Computed values

Tl2AgTeO6 (space group R3) by r²SCAN -> V/N 15 Å3/atom
C7H6ClFN2S (space group P-1, triclinic) by r2SCAN+rVV10 shifted to the HSE06 gap -> energy at which direct absorption first reaches 1 per micrometre 4.36 eV, theoretical E_onset − E_g 0.08 eV, energy at which direct absorption first reaches 10 per micrometre 4.46 eV, 589 nm absorption coefficient due to k-conserving transitions 0.00 per μm, photovoltaic efficiency limit of a 0.5 μm film from direct optical transitions 0.0 %
Ni2GdCaP2 (space group P63/mmc, hexagonal) by r²SCAN -> ε_2^inter(3 eV) 5.0, ε_2^inter(5 eV) 7.7
Pd3Ga2 (space group I4/mmm) by r²SCAN -> plasma frequency ω_p 7.09 eV, v_F,rms 9.54 ×10⁵ m/s, λ × ρ_0 9.44 ×10⁻¹⁶ Ω m², plasma frequency along the direction where it is lowest 5.68 eV, ω_p,max 7.70 eV, resistivity–mean free path product along the best axis 7.88 ×10⁻¹⁶ Ω m²